Simulation summary

compound & space group & system & theory & remark & result \\
\hline
the gas-phase dissociative ionization e⁻ + BH3(AsH3) → BH2(AsH3) + H⁺ + 2 e⁻ & - & - & CCSD(T)//ωB97X-D3(BJ) & not checked against measurements & thermochemical threshold energy at 0 K 17.64 eV \\
Pca2₁ ZrO2 with 6.25% Sc on cation sites, compensated by vacancies on 1.56% of O sites & - & (111)-oriented film at -2% epitaxial strain, biaxial, one Zr30Sc2O63 special quasirandom structure, uniform switching through the t-phase & r2SCAN+rVV10 & not checked against measurements; probably an upper bound & switching barrier 23.5 meV per formula unit \\
RuAl intermetallic & Pm-3m, no. 221 & Cu-for-Al substitution, rich limits from the elemental reference phases or the onset of spontaneous vacancy formation, neglecting secondary compound phases & DFT-r2SCAN & not checked against measurements & solution energy (Ru-rich, Cu from bulk Cu) 0.95 eV; solution energy (Al-rich, Cu from bulk Cu) 2.37 eV \\
atomic Br adlayer on Mo(321) & - & cell cross-section 1.11 nm^2 & r2SCAN+rVV10//rev-vdW-DF2 & - & mean formation energy per adsorbate (0.9 per nm², against Br2(g)) -3.31 eV; mean formation energy per adsorbate (2.7 per nm², against Br2(g)) -3.37 eV; mean formation energy per adsorbate (4.5 per nm², against Br2(g)) -3.19 eV; mean formation energy per adsorbate (5.4 per nm², against Br2(g)) -3.14 eV; mean formation energy per adsorbate (6.3 per nm², against Br2(g)) -3.04 eV; mean formation energy per adsorbate (7.2 per nm², against Br2(g)) -2.94 eV \\
rupture of the Si–O linkage of Si(OH)3-OSi(OH)3 (a molecular model of SiO2) on attack by HF together with HCl in water & - & reactants plus 3 explicit H2O, preformed etchant complex conc. 1 M, associative mechanism & ωB97M-V/SMD//B3LYP-D4 & this method missed its lab check & electronic energy of the product complex relative to the separated reactants -81.5 kJ/mol \\
iron adatom on a free-standing trigonal-prismatic (2H) MoS2 monolayer & - & - & DFT-HSE06 & such sites, shapes and spins missed their lab check & net spin moment (charge +2) 4 μB; distance from the Fe atom to its nearest neighbour, S (charge +2) 2.31 Å; height of the Fe atom above the sheet's outer atomic plane (charge +2) 1.38 Å; Bader charge of the Fe atom (charge +2) 1.16 e; net spin moment (charge +1) 3 μB; distance from the Fe atom to its nearest neighbour, S (charge +1) 2.31 Å \\
gas-phase reaction ZrCp(NMe2)3 + HF → ZrF(NMe2)3 + CpH & - & - & r2SCAN-D4//PBE0-D3(BJ) & not checked against measurements & reaction enthalpy at 298 K -43.6 kJ/mol \\
pre-reaction complex of the gas-phase ligand exchange MoBr4 + Al(CH3)2Cl → MoBr3Cl + Al(CH3)2Br & - & 2S+1 = 3 & ωB97X-D3(BJ) & - & Mo-Br distance (bond that the reaction breaks) 2.46 Å; Mo-Br Mayer bond order (bond that the reaction breaks) 0.86; Al-Cl distance (bond that the reaction breaks) 2.11 Å; Al-Cl Mayer bond order (bond that the reaction breaks) 1.17; Mo-Cl distance (bond that the reaction forms) 3.99 Å; Mo-Cl Mayer bond order (bond that the reaction forms) 0.00 \\
amorphous SiO2 & - & reaction Si-O + HBr → Si-Br + H-O of one molecule with one Si-O bond, at one 1.62 Å bond picked as typical, with the attacked Si bonded to 4 O, and the leaving O to 2 Si at an angle of 128° to the bond & PBE0-D3(BJ) on r2SCAN+rVV10 geometries & the same calculation in r2SCAN+rVV10 missed its lab check on reaction energies; a learned potential made the glass & reaction energy (from the free gas and the empty glass, negative if favourable) 1.17 eV \\
zirconium silicide (ZrSi) & Cmcm, no. 63 & C-for-Si substitution & LAK + defect scattering theory & not checked against measurements & residual resistivity in the dilute limit (averaged over directions) 7.95 μΩ cm per at.% \\
Al2CuMg & Cmcm & - & RPBE & not checked against measurements & electron-phonon coupling constant λ 0.260; transport electron-phonon coupling constant λ_tr (along a) 0.245; transport electron-phonon coupling constant λ_tr (along b) 0.245; transport electron-phonon coupling constant λ_tr (along c) 0.238; logarithmic average phonon energy ω_log 22.3 meV \\
CuAu-ordered GaAlAs2 & P-4m2 & In on Al's site, an ordered alloy, with the pure elements as reservoirs & DFT-HSE06 & not checked against measurements & formation energy with Fermi level in mid gap 0.70 eV; most stable charge with Fermi level in mid gap 0.00 e; formation energy with Fermi level at valence band top (charge 0) 0.70 eV \\
dissociation of adsorbed RuOF into adsorbed RuO and F on Zn-precovered Ru(0001) (13.8 Zn atoms per nm²) & - & cell cross-section 1.02 nm^2 & optB88-vdW//rev-vdW-DF2 & the same calculation in rev-vdW-DF2 missed its lab check on clean surfaces' barriers; the surface itself rearranges & reverse activation barrier from the separately adsorbed products 0.73 eV \\
2×1-reconstructed Ge(001), otherwise Cl-terminated & - & reaction AsH3(g) → AsH2* + H* (dissociative adsorption) at the two atoms of one dimer (bare Ge and bare Ge), periodic surface cell, 2.56 nm² & HSE06-D3(BJ)//r2SCAN+rVV10 with a ωB97M-V cluster correction & not checked against measurements & adsorption energy before reaction (negative if bound) -1.35 eV; reaction energy (from the separated reactants to the product) -2.04 eV \\
Si2N2O & Cmc21, no. 36 & Si vacancy, M_tot = 0 μ_B at q = 0, M_tot = 1 μ_B at q = -1, metastable state at q = 0 & DFT-r2SCAN & a lower electronic state was found; one charge is never the lowest (negative U); such energies were too low in their lab check & vertical emission energy if radiative (electron capture at charge 0) 4.51 eV; vertical photoionization energy (hole release from charge 0) 1.12 eV \\
reaction Sc(MeCp)3(g) + 3 Al(CH3)3(g) → Al3Sc(s) + 9/2 cyclo[C(CH2)CHCHCHCH](g) + 21/2 H2(g) & - & - & rev-vdW-DF2 & this method missed its lab check, putting depositions too far uphill & electronic reaction energy 11.14 eV; reaction free energy with each gas at 1 bar (200 °C) 3.70 eV; reaction free energy with each gas at 1 bar (300 °C) 2.54 eV; reaction free energy with each gas at 1 bar (400 °C) 1.36 eV \\
cation–anion codoped Pca2₁ HfO2 (Ta on 6.25% of cation sites, N on 3.12% of anion sites) & - & zero external stress, random alloy modelled by one Hf30Ta2O62N2 SQS & HSE06 on r2SCAN+rVV10 geometries & not checked against measurements & calculated band gap (counting any defect levels) 5.03 eV \\
AlB2-type LuB2 & - & r²SCAN geometry & r2SCAN + Boltzmann transport with a constant mean free path & this method missed its lab check; the bands' parts of the mean Hall coefficient nearly cancel, so unequal scattering could change even its sign & apparent carrier density from the size of the mean Hall coefficient at 295 K 79.5 ×10²² cm⁻³; Hall mobility at 295 K per nm of mean free path 0.0719 cm²/(V s) \\
SrHg2 intermetallic & Imma, no. 74 & crystal structure from r²SCAN, cell edges a, b, c in order of increasing length & DFT-r2SCAN & - & ballistic conductance per area (across the (001) plane) 0.383 ×10¹⁵ S/m²; ballistic conductance per area (across the (100) plane) 0.383 ×10¹⁵ S/m²; ballistic conductance per area (across the (010) plane) 0.377 ×10¹⁵ S/m²; ballistic conductance per area (across the (110) plane) 0.421 ×10¹⁵ S/m²; ballistic conductance per area (across the (101) plane) 0.393 ×10¹⁵ S/m²; ballistic conductance per area (across the (011) plane) 0.424 ×10¹⁵ S/m² \\
4H-SiC & P63mc, no. 186 & F-for-C substitution, 4H, C(h) site, q = +3 & DFT-HSE06 & rough, as a distortion around the defect is nearly unstable & on-site force constant of F (softest direction) 3.2 eV/Å²; on-site force constant of F (intermediate direction) 3.5 eV/Å²; on-site force constant of F (stiffest direction) 4.3 eV/Å² \\
the aqueous cleavage of the Si-C bond of Si(CH2SiH3)F2-CH2SiH3 (a cluster model of SiC or SiCO) by acid hydrolysis with H3O⁺ & - & 3 further explicit waters, etchant at 1 mol/L, direct path with no adduct & PBE0-D3(BJ)/SMD//B3LYP-D4 & this method missed its lab check; probably too high, as the hydronium must stay beside the bond & Gibbs energy barrier at 25 °C (largest rise from the reactants or any minimum reached first) 198.7 kJ/mol; log10 of the Eyring rate per bond in s⁻¹ (25 °C, 1 mol/L of etchant) -22.0 \\
Li2PtGa intermetallic & F-43m, no. 216 & - & LAK & not checked against measurements & Fermi surface area summed over both spins 35.6 Å⁻²; mean Fermi velocity 10.3 ×10⁵ m/s; density of states at the Fermi level 0.322 states/(eV atom) \\
amorphous oxide with a metal composition of In:Ga:Zn = 1:2:1 & - & O atom (bonded to 2 Ga and 1 Zn; 3.50 Å from the defect) at an O vacancy (charge +2; the missing O was bonded to 1 In and 2 Ga; nearest metals In at 1.8 Å, Ga at 2.1 Å, Ga at 2.9 Å, Zn at 3.2 Å and Ga at 3.3 Å) & HSE06 on r2SCAN geometries & such values missed their lab check; a learned potential made the glass & quadrupole coupling C_Q of ¹⁷O -2.69 MHz \\
Pca2₁ ZrO2 with 3.12% Ca on cation sites, compensated by vacancies on 1.56% of O sites & - & (001) thin film, in-plane biaxial strain +3%, one Zr31CaO63 quasirandom supercell, homogeneous ferroelectric switching along the Pbcm path in which O²⁻ penetrates the cation planes & DFT-PBEsol & not checked against measurements & switching barrier 144.5 meV per formula unit; energy of the reversed state relative to the start, with the dopants left in place 0.0 meV per formula unit; spontaneous polarization (half the charge switched along c) 71.0 μC/cm² \\